DFT results

formula & symmetry & method & result \\
\hline
Y$_{3}$Rh$_{4}$In$_{4}$ & Immm & r2SCAN & free-carrier plasma energy without interband screening 3.27 eV; minimum unscreened ħω_p over polarizations 2.68 eV; energy of the lowest-lying plasmon 12.46 eV; plasmonic quality factor −ε$_{1}$/ε$_{2}$ at 633 nm 0.21; percentage of solar radiation absorbed by an opaque slab 37 %; visible light transmission (VLT) through a 10 nm film 23 % \\
CaHgGa2Br8 & R-3 & r²SCAN+rVV10 & distance to the convex hull 45 meV atom⁻¹; cohesive energy E$_{c}$ 2.89 eV atom⁻¹; ρ$_{calc}$ 4.46 g/cm^3; formation energy E$_{f}$ calculated with spin–orbit coupling (SOC) -1.140 eV atom⁻¹ \\
Ba$_{2}$Ga$_{3}$Sn & Fmmm & r2SCAN & spectral reflectance R(λ) at 450 nm 42 %; spectral reflectance R(λ) at 550 nm 39 %; spectral reflectance R(λ) at 633 nm 49 %; spectral reflectance R(λ) at 650 nm 50 % \\
HgCdTeS & R3m & r²SCAN+rVV10 & percentage of solar radiation absorbed by an opaque slab 72 %; visible light transmission (VLT) through a 10 nm film 54 %; hyperbolic bandwidth 0.00 eV; average imaginary part of the interband relative permittivity (800–2500 nm) 1.8 \\